First-principles data

Calculations on Tl2Rb2Te2Se (space group C2/m) with r²SCAN+rVV10 yield an electrons per atom (filled shells, Rb 4p) of 6.0, a band centre from the Fermi level (filled shells, Rb 4p) of -11.52 eV, an electrons per atom (filled shells, Tl 6s) of 1.6, a band centre from the Fermi level (filled shells, Tl 6s) of -5.57 eV, an electrons per atom (filled shells, Tl 6p) of 1.4 and an electrons per atom (filled shells, Te 5s) of 1.8.